Simulation summary

| Compound | Theory | Al-C separation at the saddle point for the dissociating bond [angstrom] | Magnitude of the imaginary vibrational wavenumber at the saddle point, slab kept rigid [1/cm] | q_Bader(ads) at the TS [e] | Change in forward activation energy on including zero-point energy [eV] |
|---|---|---|---|---|---|
| the reaction Al(CH2CHCH2)* → Al* + CH2CHCH2* on Al-terminated Ni2Al3(10-11) | rev-vdW-DF2 | 3.66 | 40 | -1.91 | -0.01 |